Calculated properties

DD-RSH-CAM run on ferroelectric orthorhombic HfO2, interstitial C atom finished: minimum C–O interatomic distance in charge state +4 = 1.26 Å, minimum C–O interatomic distance in charge state +2 = 1.26 Å, minimum C–O interatomic distance in charge state +1 = 1.34 Å, minimum C–O interatomic distance in charge state 0 = 1.27 Å, minimum C–O interatomic distance in charge state -1 = 1.38 Å, minimum C–O interatomic distance in charge state -2 = 1.45 Å